First-principles data

formula, space group, system, functional, remark, result
CuGa3As2Te2, P-4m2, -, GW (G₀W₀@r2SCAN), -, calculated E_gap 0.98 eV
hexagonal Mg3PtGa3Si2, P-62m, -, r²SCAN, -, electric field gradient V_zz at Pt 12.5 ×10²¹ V/m²; Pt-site field-gradient asymmetry parameter 0.00
Nd2Ti2O5S2, I4/mmm, N on S's site, r2SCAN with HSE06 band edges, further charges may be stable; 4f levels left out, E(0/-) - E_VBM 0.16 eV
monoclinic GeSeS, P21/c, -, r2SCAN with spin–orbit coupling, -, "S (undoped, 900 K) -528 uV/K"
Fe74W10B16 metallic glass (at.%), -, -, r²SCAN, a learned potential made the glass, Young's modulus E 152.594 GPa
hexagonal Ca3IrIn3Ge2, P-62m, Ir-193 Mossbauer data, r²SCAN, -, quadrupolar splitting for Ir 1.01 mm/s; electric field gradient V_zz at Ir 6.54 ×10²¹ V/m²; Ir-site field-gradient asymmetry parameter 0.00
rutile tin dioxide, -, "Vac(Sn), under the most favorable growth conditions for the defect", r2SCAN with HSE06 band edges, -, defect formation energy at the valence band maximum (q = +4) 5.74 eV
monoclinic bismuth dioxide (BiO2), C2/c, "(20-1) slab, terminated by half a layer of Bi, with 2 O beneath, from the bulk band edges", r²SCAN, -, surface ionisation energy 5.48 eV